[r2SCAN] Ca3Cu2Zn4 (space group C2/m, #12): width of hyperbolic range = 0.00 eV, mean interband ε2 from 800 to 2500 nm = 37
[r2SCAN] Y2Mg3Ru2 (space group C2/m, #12): interband ε2 (0.5 eV) = 48, interband ε2 (0.75 eV) = 49, interband ε2 (1 eV) = 41, interband ε2 (1.25 eV) = 33, interband ε2 (1.5 eV) = 27, interband ε2 (2 eV) = 20